{"formula": "the reaction CH3CH2C* → CH3CHC* + H* on Ir(111)", "xc": "rev-vdW-DF2", "remark": "this method missed its lab check", "energy barrier for the surface reaction from the adsorbed initial state [eV]": 0.79}
{"formula": "amorphous Al2O3 (7.2 F nm⁻²)", "case": "ligand transfer F* + SiCl2(CH3)2 → Cl* + SiFCl(CH3)2, which hands Cl to a top Al atom (originally bonded to 2 O and 2 F), 1.11 nm^2 surface supercell", "xc": "ωB97M-V//r2SCAN+rVV10", "remark": "not checked against measurements; one patch of a glass that a learned potential made; the surface is metastable, as it has a lower form", "ΔE_ads before reaction (negative if bound) [eV]": -0.78, "ΔE (separated reactants → separated products) [eV]": -0.25, "reaction energy to the adsorbed products, referenced to the separated reactants, excluding desorption [eV]": -0.95, "energy of the desorbed gaseous product relative to its adsorbed state [eV]": 0.70}
{"formula": "free-standing fluorite-type CeO2 (Fm-3m) nanosheet with (110) faces and 8 cation layers", "case": "2 F in place of one O, substitution density 1 per 42 Å² on each surface", "xc": "LDA on r2SCAN+rVV10 geometries", "remark": "not checked against measurements", "surface energy (mean of both faces, relative to the crystal and free HF and H2O at 0 K) [J m⁻²]": 0.49, "energy relative to the bulk cubic (fluorite, Fm-3m) phase and free HF and H2O at 0 K [meV per cation]": 161.0, "reaction energy ΔEr of the pristine film with HF, releasing H2O, per O replaced by 2 F (negative if favourable) [eV]": -2.198, "vacuum-level difference ΔE_vac between the two sides (absolute value) [eV]": 0.00}
{"formula": "amorphous mixed oxide of indium, gallium and zinc in the atomic proportions 1:3:6", "case": "Zn atom (bonded to 4 O; to 5 O without the defect; 2.88 Å from the defect) at interstitial H (charge -1; as H on metal; nearest metals Zn at 1.6 Å, Zn at 1.7 Å, Ga at 2.3 Å, Zn at 2.9 Å and Zn at 3.0 Å)", "xc": "HSE06 on r2SCAN geometries", "remark": "such values missed their lab check; a learned potential made the glass; usually not the lowest form at this charge", "⁶⁷Zn NQCC (C_Q) [MHz]": 13.5}
{"formula": "bixbyite In2O3", "sg": "Ia-3", "case": "O(i)–O(i) complex, net charge -2 e", "xc": "r²SCAN", "remark": "such values missed their lab check", "O 1s binding energy shift relative to defect-free bulk in the initial-state approximation (single atom 1.5 Å from the defect centre) [eV]": -0.85, "O 1s binding energy shift relative to defect-free bulk in the initial-state approximation (single atom 1.8 Å from the defect centre) [eV]": 0.97, "O 1s binding energy shift relative to defect-free bulk in the initial-state approximation (single atom 2.2 Å from the defect centre) [eV]": -1.06, "initial-state O 1s core-level binding-energy shift relative to the perfect crystal (single atom 2.4 Å from the defect center, lower value of the 2 inequivalent sites at that distance) [eV]": -2.08, "initial-state O 1s core-level binding energy shift relative to the pristine crystal for an atom 2.4 Å from the defect center (higher value of 2 inequivalent site types at that distance) [eV]": 0.54, "O 1s binding energy shift relative to defect-free bulk in the initial-state approximation (single atom 3.3 Å from the defect centre) [eV]": -1.24}
{"formula": "EtOH adsorbed on amorphous Si3N4 with 4.3 NH2 and 4.3 NH per nm²", "case": "coverage 0.86 per nm², intact", "xc": "rev-vdW-DF2//r2SCAN+rVV10", "remark": "not checked against measurements; one small patch, and a learned potential made the glass; the surface is metastable, as it has a lower form", "binding energy to the surface (negative if bound) [eV]": -0.78}
{"formula": "wz-AlN:Y (25 at.% of cations) with Y in unbroken [0001] columns", "case": "stress: 0, cell: Al36Y12N48, polarization reversal path: lowest found without constraints, formula units switched: 48", "xc": "LDA", "remark": "not checked against measurements", "polarization reversal barrier [meV per formula unit]": 79.2}
{"formula": "M-phase (P21/c) HfO2 (-101) film with 12 layers of metal ions and vacuum on both sides", "case": "zero adsorbate coverage", "xc": "r2SCAN+rVV10", "remark": "not checked against measurements", "surface excess stress parallel to the cell edge of length 5.18 Å (positive values indicate tension) [N/m]": -2.06, "tension-positive surface stress at right angles to the cell's 5.18 Å side [N/m]": 5.57, "magnitude of the shear component of the surface stress along the 5.18 Å axis [N/m]": 0.01}
{"formula": "Pca2₁ Hf0.5Zr0.5O2 with 6.25% Mg on cation sites, compensated by vacancies on 3.12% of O sites", "case": "(001) film, in-plane biaxial strain +2%, a single quasi-random Hf15Zr15Mg2O62 configuration", "xc": "PBEsol", "remark": "not checked against measurements", "average clamped static dielectric constant": 26.4, "clamped out-of-plane dielectric constant of the film (static)": 27.8, "mean optical dielectric constant": 5.15, "static dielectric constant for E ∥ a (long axis), clamped cell": 22.3, "ε22^S (static)": 29.1, "ε33^S (static, polar axis c)": 27.8}
{"formula": "clean (010) face of orthorhombic NiSi (Pnma, shortest axis b)", "case": "surface Ni atom (bonded to 4 Si, and to Cl of the adsorbate; 0.2 Å above the adsorbate-free surface's top heavy atom) beside intact adsorbed SiMe3Cl, at a coverage of 0.89/nm²", "xc": "r2SCAN ΔSCF on r2SCAN+rVV10 geometries", "remark": "its lab check passed, but had no case like this; the thin slab distorts; the surface is metastable, as it has a lower form; its calibration, in a metal, may not carry over; at best metastable, as a reacted form is lower", "Fermi-referenced Ni 2p3/2 XPS binding energy calibrated to a single measured peak [eV]": 852.85}
{"formula": "(001) face of silicon (2×1 structure, rest of the surface covered with H)", "case": "band of the wag of BH2 bonded to Ge and Si (one mode per cell) at the reacting site after the step B2H6(g) → BH3* + BH3(g) (at the two atoms of one dimer (bare Si and bare Ge)), supercell cross-section 2.4 nm²", "xc": "PBEsol", "remark": "not checked against measurements; the product may have lower forms; rough, from few k-points", "in-plane IR intensity per cell (x + y) [km/mol]": 29}
{"formula": "TiAlN2", "sg": "I41/amd", "case": "H(i), in equilibrium with H2 at 1 bar, compound phases excluded", "xc": "r2SCAN+rVV10 on rescaled r2SCAN geometries", "remark": "not checked against measurements", "log10 of the hydrogen solubility (atoms per host atom) at 100 °C": -38.9, "log10 of the hydrogen solubility (atoms per host atom) at 400 °C": -23.1, "log10 of the hydrogen solubility (atoms per host atom) at 800 °C": -15.8}
{"formula": "β-Ga2O3", "sg": "C2/m", "case": "Be on Ga's site, on the 4i site with 4 O neighbours at a mean 1.85 Å", "xc": "HSE06", "remark": "a charge may not be stable; the carriers may be the host's own; the host's gap may be too narrow; not checked against measurements", "(2+/+) charge transition level above the VBM [eV]": 0.34, "(2+/+) charge transition level below the CBM [eV]": 3.88}
{"formula": "Cp adsorbed on Al/Ni-terminated NiAl(110) precovered with 0.6 Ni(Cp) per nm²", "case": "cell cross-section 1.64 nm^2", "xc": "rev-vdW-DF2", "remark": "this method missed its lab check on clean surfaces", "energy of formation from CH4(g) and H2(g) [eV]": 5.41}
{"formula": "amorphous mixed oxide of indium, gallium and zinc in the atomic proportions 4:2:3", "case": "O atom (neighbours Zn at 1.94 Å (which has 4 O), Ga at 2.06 Å (5 O), Zn at 2.12 Å (5 O), In at 2.30 Å (5 O); 3.25 Å from the defect) at an O vacancy (charge 0; the missing O was bonded to 3 In and 1 Zn; nearest metals In at 1.8 Å, Zn at 1.8 Å, In at 2.5 Å, In at 3.1 Å and Zn at 3.6 Å), broadened by 1 eV, energy scale aligned to the experimental peak of ZnO", "xc": "r2SCAN with half a core hole", "remark": "such values missed their lab check; a learned potential made the glass", "O K-edge XANES onset energy at σ = 0.25 Mb [eV]": 531.13, "centroid energy of the O K-edge absorption spectrum between 528 and 548 eV [eV]": 538.49, "O K-edge XANES peak energy (peak 1 of 2) [eV]": 534.4, "photon energy of O K-edge absorption peak 2 of 2 [eV]": 541.9}
{"formula": "hydrogen-terminated 4H-SiC(0001) with a single Si–H bond on every outermost Si atom", "case": "surface C atom (bonded to 3 Si, and to O of the adsorbate; 0.5 Å below the adsorbate-free surface's top heavy atom) beside adsorbed atomic O, at a coverage of 1.02/nm²", "xc": "PBEsol ΔSCF on r2SCAN+rVV10 geometries", "remark": "at best metastable, as a reacted form is lower; a bond of the surface opens", "C 1s core ionization energy (relative to the vacuum level of the surface with no adsorbate, calibrated using one experimental peak) [eV]": 289.57, "C 1s core-level shift with respect to the substrate line [eV]": 1.41}
{"formula": "an isolated pair of neutral Cd and Au atoms", "case": "lowest electronic state found, classical scattering by the repulsive part of the potential, by centre-of-mass energy", "xc": "scalar-relativistic Hartree-Fock", "remark": "not checked against measurements", "σm at 100 eV [Å²]": 5.82, "σm at 300 eV [Å²]": 3.76, "σm at 1000 eV [Å²]": 2.15, "σm at 3000 eV [Å²]": 1.21}
{"formula": "a-InGaO (In:Ga = 1:2)", "case": "Ga atom (bonded to 5 O; 2.96 Å from the defect) at interstitial H (charge +1; as a hydroxyl; nearest metals Ga at 2.4 Å, Ga at 2.4 Å, Ga at 2.7 Å, Ga at 2.8 Å and Ga at 3.0 Å)", "xc": "r²SCAN", "remark": "not checked against measurements; a learned potential made the glass; includes a lasting rearrangement of the glass; without the cell's charged background, about 0.2 eV higher per unit of positive charge; with the core hole its sign may differ", "initial-state ΔBE(Ga 1s) vs. the Ga mean in the defect-free film [eV]": -0.02, "change in the atom's initial-state Ga 1s binding energy on introducing the defect [eV]": 0.05}
{"formula": "clean Si0.75Ge0.25(001)-2×1", "case": "band of the Si-Si stretch of SiH2 bonded to Si (one mode per cell) at the reacting site after the step Si2H6(g) → Si2H5* + H* (at the two atoms of one dimer (bare Si and bare Si)), 2.4 nm² cell", "xc": "r2SCAN+rVV10", "remark": "the product may have lower forms", "average length of the bonds undergoing the stretching vibration [Å]": 2.348, "Cartesian force constant of the bonded pair projected onto the bond axis [eV/Å²]": 9.2, "share of the assigned vibration in the band [%]": 69}
{"formula": "GaAs", "sg": "F-43m", "case": "As_Ga at the (110) APB, after a lateral shift from the ideal structure, charge state 0", "xc": "PBEsol on rescaled r2SCAN geometries (VASP)", "remark": "not checked against measurements; the reference site may not be converged", "segregation energy at the site closest to the fault plane (negative = bound) [eV]": -0.267}
{"formula": "reactant complex of the gas-phase addition Nb((CH3)3CN)(N(CH3)2)3 + HCl → Nb((CH3)3CNH)(N(CH3)2)3Cl", "case": "spin-zero state", "xc": "ωB97M-V//ωB97X-D3(BJ)", "remark": "not checked against measurements", "relative enthalpy at 298 K (vs. separated reactants) [kJ/mol]": -30.6}
{"formula": "gaseous C2F5Br", "case": "name: bromopentafluoroethane", "xc": "ωB97M-V without VV10//ωB97X-D3(BJ)", "net dipole moment [D]": 0.73, "static electronic polarizability (αxx + αyy + αzz)/3 [Å³]": 7.71}
{"formula": "amorphous mixed oxide of indium, gallium and zinc in the atomic proportions 1:2:1", "case": "In atom (bonded to 5 O and 1 H; to 5 O without the defect; 2.13 Å from the defect) at interstitial H (charge -1; as H on metal; nearest metals Ga at 1.7 Å, In at 2.1 Å, In at 2.4 Å, Zn at 2.8 Å and In at 3.0 Å)", "xc": "HSE06 on r2SCAN geometries", "remark": "such values missed their lab check, which had only other elements; a learned potential made the glass; usually not the lowest form at this charge; includes a lasting rearrangement of the glass; the sign means little, as η is near 1", "QCC C_Q for In-115 [MHz]": -229}
{"formula": "a-InZnO (In:Zn = 1:2)", "case": "O atom (neighbours Zn at 2.09 Å (which has 4 O), In at 2.10 Å (5 O), In at 2.12 Å (6 O), Zn at 2.16 Å (4 O); 2.45 Å from the defect) at an O vacancy holding one H (charge -1; as H on metal; the missing O was bonded to 1 In and 2 Zn; nearest metals Zn at 1.8 Å, Zn at 2.0 Å, In at 2.2 Å, In at 3.2 Å and Zn at 3.3 Å)", "xc": "r2SCAN ΔSCF", "remark": "not checked against measurements; a learned potential made the glass; it may ionize in a larger cell; metals trap two of the electrons, and in HSE06 such forms are almost never as stable as charge +1; without the cell's charged background, about 0.2 eV higher per unit of positive charge", "O 1s core-level binding energy shift relative to the O average in the defect-free film [eV]": 0.29}